Calculated properties

crystal; space group; case; method; remark; result
wurtzite AlN; -; silicon–magnesium complex (Si_{Al}–Mg_{Al}), charge +1, spin 1/2, about C1 symmetry, nucleus: Al with 4 N at 1.89 to 1.90 Å, 2.87 Å from the atom with the most spin; r2SCAN on HSE06 geometries; -; spin density integrated over the atom's Voronoi cell -0.004 electrons
CH2CHCH* → CHCHCH* + H* on Al/Cu-terminated θ-CuAl2(101); -; -; harmonic transition-state theory on rev-vdW-DF2; "this method missed its lab check on barriers; the surface itself rearranges"; "log10 k_f(200 °C) in s⁻¹ 2.0; log10 k_f(300 °C) in s⁻¹ 4.0; log10 k_f(400 °C) in s⁻¹ 5.3; log10 of the backward rate constant in site⁻¹ s⁻¹ at 300 °C and unit coverages 5.6"
orthorhombic (Pca2_1) HfO2(001) ferroelectric capacitor with W(110) electrodes at zero bias; -; 8 cation planes thick, bcc W strained to fit the film, abrupt single-domain model, polarization counted from cubic fluorite, with 1/2 N added for each outermost cation at its top interface, polarized toward the top interface; r2SCAN+rVV10; not checked against measurements; "out-of-plane zero-field polarization of the structure at the film center, relative to cubic fluorite 55.7 μC cm⁻²; D (mid-film) 56.2 μC cm⁻²; mid-film strain along the film normal, referenced to bulk with identical in-plane lattice constants -0.1 %; mean out-of-plane polar cation–anion off-centring in the bulk material 0.29 Å"
sapphire (Al2O3); -; calcium–carbon complex (Ca_{Al}–C_{O}), charge -1, spin 1, about C1 symmetry, nucleus: C with 3 Al at 1.91 to 2.08 Å and 1 Ca at 2.34 Å, part of the defect and with the most spin; HSE06; -; "carbon-13 contact hyperfine coupling 25.3 MHz; b(¹³C) (where A∥ = a + 2b) -35.6 MHz; spin density integrated over the atom's Voronoi cell 1.497 electrons; atomic s spin population ρ_s (PAW sphere) 0.034 electrons; local p-channel spin population (PAW-sphere projection) 0.775 electrons"
In at the Σ7 (0001) twist grain boundary in hcp Ru; -; most favorable segregation site, 1 solute per 1.33 nm²; r2SCAN; -; "minimum In-Ru distance from the solute 2.65 Å; q_Bader of the In solute 0.55 e; V_Vor(In solute) 15.2 Å3"
C–SiCl bond scission in cyclo[CH(SiCl)CHCHCHCH]* giving (Cp)* + SiCl* on Sc/Si-terminated ScSi(010) (lattice axes c < a < b); -; -; r2SCAN+rVV10//rev-vdW-DF2; "the same calculation in rev-vdW-DF2 missed its lab check; the path may rise further; only an estimate, as no saddle converged"; activation energy (E_a) relative to the adsorbed reactant state 0.31 eV
single P atom on free-standing 1L h-BN with a one-ring hexavacancy; -; where the atom lands; r2SCAN+rVV10; -; "distance from the midplane of the sheet 0.01 Å; net Bader charge of phosphorus 0.47 e; magnetic moment in the PAW sphere of P 0.35 μB; shortest distance between the guest P and the N atoms of the sheet 1.75 Å; shortest distance between the guest P and the B atoms of the sheet 2.02 Å; maximum atomic displacement Δr_max within the membrane 0.37 Å"
a-HfO2 with 6.7 F/nm²; -; ligand transfer F* + GaCl3 → Cl* + GaFCl2, which hands Cl to a top Hf atom (originally bonded to 5 F and 1 O), 1.19 nm² slab cell; ωB97M-V//r2SCAN+rVV10; "r2SCAN+rVV10 missed its lab check on barriers; a higher saddle may lie on the way; a lower path may exist; a more strongly bound state lies off this path; one patch of a glass that a learned potential made; the barrier may be largely the molecule's release from another site; the surface is metastable, as it has a lower form"; E_a,overall (largest rise from any state to a later one, incl. desorption) 2.18 eV
TiI4* → TiI3* + I* over Al-terminated Al3Ti(110) in the presence of 5.7 C2H5 per nm²; -; slab cell with a surface area of 1.4 nm²; optB88-vdW//rev-vdW-DF2; "the same calculation in rev-vdW-DF2 missed its lab check on clean surfaces' barriers; the saddle has no imaginary mode on a rigid slab; the program warned about an electronic state; the layer rearranges into a higher form than its reference, and a lower one may exist; it binds differently on the clean surface"; ΔΔE_TS (covered − clean, each vs. gas phase) 2.69 eV
a-InGaZnO4 (low density, 5.24 g/cc); -; metal atom (of those within 4 Å) whose 1s level changes most at interstitial H (charge +1); r2SCAN ΔSCF; "not checked against measurements; a learned potential made the glass; most sites include a lasting rearrangement of the glass"; 1-sigma scatter of the In 3d core-electron binding energy shift (ΔCEBE) across 7 sites where the atom concerned is indium 0.24 eV
a single Zn adatom on Re(0001); -; -; r2SCAN+rVV10; this method missed its lab check on metal adatoms; adatom adsorption energy E_ads (gas-phase atom as zero, negative if bound) -2.024 eV
MoS2 (2H polytype, P63/mmc) containing 7.7×10²⁰ Tc atoms per cm³ on 4.17% of its Mo lattice sites; -; bulk, neutral dopants in a periodic supercell, pristine r2SCAN+rVV10 lattice constants, C2v site symmetry, SOC neglected; r2SCAN on r2SCAN+rVV10 geometries; "not checked against measurements; another form is close in energy, and other methods may prefer it"; "calculated majority-spin in-gap impurity band centroid above the valence band edge 0.65 eV; calculated offset from the valence band maximum to the bottom of the majority-spin in-gap dopant band 0.48 eV; calculated majority-spin in-gap impurity band maximum above the valence band edge 0.73 eV; fractional occupancy f of the majority-spin impurity band within the gap 99 %; weight of the majority-spin in-gap impurity states on the Tc site 30 %; weight of the majority-spin in-gap impurity band on the neighbors of Tc 15 %"
silicon (001) (clean, 2x1 reconstruction); -; band of the antisymmetric Ge-H stretch of GeH2 bonded to Ge (one mode per cell) at the reacting site after the step Ge2H6(g) → Ge2H5* + H* (at neighbouring atoms of two dimers in one row (bare Si and bare Ge)), 2.4 nm² per periodic cell; PBEsol; the product may have lower forms; mean bond length ⟨r⟩ of the stretching bonds 1.534 Å
homogeneous gas reaction Al(CH3)3 + F → Al(CH2)(CH3)2 + HF (abstraction by F); -; -; r2SCAN-D4 on a saddle from the learned potential OrbMol-v2; "not checked against measurements; DFT didn't confirm this saddle"; relative electronic energy of the doublet TS (separated reactants = 0) -205.4 kJ mol⁻¹
bare W(110); -; band of the antisymmetric C-H stretch of CH3 bonded to Si and W (2 modes per cell) at the reacting site after the step SiMe3(NMe2) → SiMe3* + NMe2*, 1.1 nm² cell; rev-vdW-DF2; the product may have lower forms; mean bond length ⟨r⟩ of the stretching bonds 1.103 Å
aqueous conversion of [Cu(C10H8N2)(H2O)4]²⁺ (octahedral, doublet, ligand bound by 2 ring N) to [Cu(C10H8N2)(H2O)2]²⁺ (square planar, doublet, ligand bound by 2 ring N); -; "balanced by liquid water; ligand, in any protonation state: 2,2′-bipyridine"; ωB97M-V/SMD//B3LYP-D4 with no outer waters; not checked against measurements; standard ΔG at 25 °C 20.7 kJ mol⁻¹
cubic GaAs; -; vacancy–gallium complex (V_{As}–Ga_{As}), charge +1, atom: Ga with 3 As at 2.40 to 2.41 Å, 3.6 Å from the defect; HSE06 ΔSCF on r2SCAN geometries; "such values missed their lab check, which had only other elements; one k-point can split like atoms by about 0.3 eV"; Ga 2p binding energy shift with respect to the pristine bulk 0.65 eV
gaseous W(SiMe3)F5; -; name: pentafluoro(trimethylsilyl)tungsten; G0W0@ωB97X-D3(BJ)//ωB97X-D3(BJ); not checked against measurements; "ionisation energy of occupied level 1, counted from the highest, degenerate levels grouped 9.8 eV; ionisation energy of occupied level 2, counted from the highest, degenerate levels grouped 11.7 eV; ionisation energy of occupied level 3, counted from the highest, degenerate levels grouped 14.1 eV; ionisation energy of occupied level 4, counted from the highest, degenerate levels grouped 14.1 eV; ionisation energy of occupied level 5, counted from the highest, degenerate levels grouped 14.3 eV; ionisation energy of occupied level 6, counted from the highest, degenerate levels grouped 14.3 eV"
amorphous Ga-Zn oxide (Ga:Zn = 2:1); -; O atom (neighbours Ga at 1.88 Å (which has 5 O), Zn at 1.98 Å (6 O), Ga at 1.99 Å (5 O), Zn at 2.13 Å (5 O)), defect-free, quenched sample 3, 1 eV broadening, energy scale calibrated to ZnO's measured peak; LAK with a full core hole on r2SCAN geometries; "such values missed their lab check; a learned potential made the glass"; "O K-edge XANES onset energy at σ = 0.25 Mb 532.35 eV; spectral centroid E_c of the oxygen K-edge absorption in the range 528 to 548 eV 539.05 eV; O K-edge XANES peak energy (peak 1 of 3) 534.2 eV; hν at the 2nd of 3 O K-edge absorption maxima 541.7 eV; position of the 3rd of 3 oxygen K-edge X-ray absorption peaks 546.7 eV"
4H-SiC; P6_3mc, hexagonal; scandium–carbon complex (Sc_{Si}–C_{Si}), 4H polytype, charge 0, spin 1/2, on the hexagonal site of Si and the quasi-cubic site of Si, about Cs symmetry, nucleus: C with 4 Si at 1.88 to 1.89 Å, 2.93 Å from the atom with the most spin; HSE06; -; "principal ¹³C hyperfine coupling constant of smallest magnitude 9.03 MHz; intermediate-magnitude principal value of the ¹³C hyperfine tensor 9.30 MHz; A(¹³C) principal value (largest in magnitude) 21.3 MHz; core-polarization contribution to the ¹³C isotropic hyperfine coupling constant -4.05 MHz"
polar orthorhombic (Pca21) Hf0.5Zr0.5O2 with N on 3.12% of the anion sites and compensating vacancies on 1.56% of the O sites; -; clamped to the polar phase's (001) plane at 0% biaxial strain, in its own lowest orientation, one quasi-random Hf16Zr16O61N2 cell; r2SCAN+rVV10; -; "volume per cation 33.61 Å3; mean of the two in-plane normal stresses (positive in tension) 0.0 GPa"
amorphous In2O3; -; "O atom (bonded to 4 In; to 3 In without the defect; 3.50 Å from the defect) at interstitial H (charge -1; as a hydroxyl; nearest metals In at 2.5 Å, In at 2.7 Å, In at 2.8 Å, In at 2.9 Å and In at 2.9 Å)"; r2SCAN; "such values missed their lab check; a learned potential made the glass; it may ionize in a larger cell; metals trap two of the electrons, and in HSE06 such forms are almost never as stable as charge +1; includes a lasting rearrangement of the glass"; "C_Q(¹⁷O) -3.05 MHz; EFG asymmetry parameter η 0.39"
H/Ge(111) at a coverage of one H on every top-layer Ge atom; -; etch step Br2(g) → Br (on a further Ge) + Br (on the site's own Ge), with the surface's Ge-Ge and Ge-Ge (the named bond) parted, and Ge-H formed (the first reaction of Br2 near the Ge-Ge back bond of (*Ge)3GeH), A_cell = 1.25 nm²; r2SCAN+rVV10; -; "TS bond distance of the Br–Br bond cleaved in the reaction 2.69 Å; lower bound on the imaginary frequency of the transition state 343 cm-1"
a-SiO2 with 4.1 surface OH sites per nm²; -; "band of the O-H stretch of hydrogen-bonded OH bonded to Si (the highest in wavenumber of 3 such; one mode per cell) at the reacting site after the step O-H* + SiMe3(OEt) → O-SiMe2(OEt)* + CH4, 1.5 nm² per periodic cell"; r2SCAN+rVV10; "one small patch, and a learned potential made the glass; the product may have lower forms"; "mean bond length ⟨r⟩ of the stretching bonds 0.979 Å; Cartesian force constant of the bonded pair projected onto the bond axis 41.3 eV/Å²; H···O hydrogen bond distance 1.82 Å"
Mo(110), with half a layer of O in threefold hollows (2×1); -; C atom (bonded to 2 F, and to 2 Mo of the surface) of intact adsorbed CF2, coverage 0.89 per nm²; PBEsol ΔSCF on r2SCAN+rVV10 geometries; not checked against measurements; C 1s BE shift from C with 2 bonded F neighbors in CF2 vapor (WF of the adsorbate-free surface added) -6.73 eV
otherwise uncovered (110) surface of GaAs; -; reaction Cl* → Cl(g) (desorption of a radical) at a surface Ga atom, adjacent to a bare arsenic site, in-plane cell area 1.35 nm²; r2SCAN+rVV10; not checked against measurements; desorption energy, ΔE_des 2.68 eV
Zn_n cluster (n = 3) adsorbed on a 1T-phase HfS2 monolayer; -; most stable flat-lying geometry; r2SCAN+rVV10; the flat form isn't level; "minimum Zn-Zn interatomic distance in the cluster 2.35 Å; min. distance to a surface sulfur atom 2.38 Å; Bader charge transfer from the cluster to the support (positive when the cluster loses electrons) 1.22 e; Hirshfeld-partitioned net spin moment on the supported cluster 0.0 μB; binding energy of the cluster to the surface, relative to the free cluster in the same frozen geometry (positive if bound) 2.36 eV"
TiC; Fm-3m, cubic; lithium diffusion via vacancies, at a Ti lattice site with a paired Ti vacancy, rich limits bounded by the pure elements or by spontaneously forming vacancies, no competing compounds included; optB86b-vdW on r2SCAN geometries; "the same calculation in r2SCAN missed its lab check; a lower path may be missing; diffusion in real samples may be far faster"; "activation energy of diffusion with equilibrium vacancies, Ti-rich 8.49 eV; activation energy of diffusion with equilibrium vacancies, C-rich 7.63 eV"
gallium zinc oxide (amorphous, 1 Ga per 5 Zn); -; "O atom (of a hydroxyl; neighbours Ga at 1.86 Å (which has 4 O), Zn at 2.05 Å (4 O); H at 0.983 Å; 0.98 Å from the defect) at interstitial H (charge -1; as a hydroxyl; nearest metals Ga at 2.4 Å, Zn at 2.4 Å, Zn at 2.8 Å, Zn at 3.0 Å and Zn at 3.1 Å)"; LAK on r2SCAN geometries; "such values missed their lab check; a learned potential made the glass; metals trap two of the electrons, and in HSE06 such forms are almost never as stable as charge +1; includes a lasting rearrangement of the glass"; "C_Q(¹⁷O) -5.98 MHz; EFG asymmetry parameter η 0.44"
gaseous SnH3(SMe); -; name: trihydrido(methanethiolato)tin; G0W0@ωB97X-D3(BJ)//ωB97X-D3(BJ); not checked against measurements; "ionisation energy of occupied level 8, counted from the highest, degenerate levels grouped 20.4 eV; ionisation energy of occupied level 9, counted from the highest, degenerate levels grouped 24.2 eV"
the reaction Rh(C2H4)2(acac)* → Rh(CH3C(O)CHC(CH2)O)(C2H4)2* + H* on Rh(100); -; acac: acetylacetonate; RPBE//rev-vdW-DF2; -; "activation energy (E_a) relative to the adsorbed reactant state 0.70 eV; transition-state energy relative to the gas-phase reactant 0.62 eV"
gas-phase reaction Mo(N(CH3)2)4 + Si(OH)(NH2)3 → Mo(OSi(NH2)3)(N(CH3)2)3 + HN(CH3)2; -; "second reactant: a molecular model of a silanol on nitride; surface modeled: silicon nitride"; ωB97M-V//ωB97X-D3(BJ); "not checked against measurements; the new group bends back onto the metal, which a surface may not allow"; "H(products) − H(reactants) at 298 K -33.7 kJ mol⁻¹; reaction Gibbs energy Δ_rG at 100 °C and 1 bar -31.2 kJ mol⁻¹; reaction Gibbs energy Δ_rG at 200 °C and 1 bar -30.4 kJ mol⁻¹; reaction Gibbs energy Δ_rG at 300 °C and 1 bar -29.4 kJ mol⁻¹; reaction Gibbs energy Δ_rG at 400 °C and 1 bar -28.4 kJ mol⁻¹"